DFT results

optB86b-vdW run on PbVGe2 [P-4m2], on the lattice of PbSiGe2 finished: DOS near EF (about ±0.2 eV) = 0.793 states/eV per atom, mean carrier speed at the Fermi energy = 2.958 10⁵ m/s, spin polarization P close to the Fermi level = 39.12 %, largest on-site spin moment = 0.645 μB
GGA-PBE run on monoclinic TaVS5 [Pm], pressure: 2.5 GPa finished: DOS near EF (about ±0.2 eV) = 0.430 states/eV per atom
optB86b-vdW run on tetragonal CuGaSeTe [P4/mmm] finished: DOS near EF (about ±0.2 eV) = 0.452 states/eV per atom, mean carrier speed at the Fermi energy = 7.026 10⁵ m/s
r²SCAN run on B1 GaAs finished: DOS near EF (about ±0.2 eV) = 0.532 states/eV per atom, mean carrier speed at the Fermi energy = 9.328 10⁵ m/s, energy relative to wurtzite = 391.6 meV per atom
SCAN run on TaAg [P4/nmm] finished: DOS near EF (about ±0.2 eV) = 0.703 states/eV per atom, mean carrier speed at the Fermi energy = 4.626 10⁵ m/s
r²SCAN run on B2 RuAl [Pm-3m] finished: DOS near EF (about ±0.2 eV) = 0.757 states/eV per atom, mean carrier speed at the Fermi energy = 5.815 10⁵ m/s
GGA-PBE run on AlTaSe2Te2, sheet finished: DOS near EF (about ±0.2 eV) = 0.307 states/eV per atom
GGA-PBE run on rhombohedral AgNiAsBr [R3m], pressure: 6 GPa finished: DOS near EF (about ±0.2 eV) = 0.602 states/eV per atom, mean carrier speed at the Fermi energy = 3.512 10⁵ m/s
revPBE run on tetragonal Mn3Al [I4/mmm], in the unit cell of Mn3Ga finished: DOS near EF (about ±0.2 eV) = 0.797 states/eV per atom, mean carrier speed at the Fermi energy = 2.686 10⁵ m/s, spin polarization P close to the Fermi level = -58.64 %, largest on-site spin moment = 3.227 μB
GGA-PBEsol run on hexagonal MoCo9 [P-6m2], ε_biax = +1.6% in the (0001) plane finished: DOS near EF (about ±0.2 eV) = 0.956 states/eV per atom, spin polarization P close to the Fermi level = -42.16 %, largest on-site spin moment = 1.693 μB, E_strained − E_unstrained = 7.616 meV per atom, average in-plane normal stress (+ tensile, − compressive) = 6.997 GPa
LDA run on GaAlBi2 [P3m1], -0.8% uniaxial strain along [0001] (remark: doubtful: the k-mesh, or the interpolation on it, may be too coarse) finished: DOS near EF (about ±0.2 eV) = 0.045 states/eV per atom
GGA-PBE run on hexagonal TiN [P63/mmc] finished: DOS near EF (about ±0.2 eV) = 0.371 states/eV per atom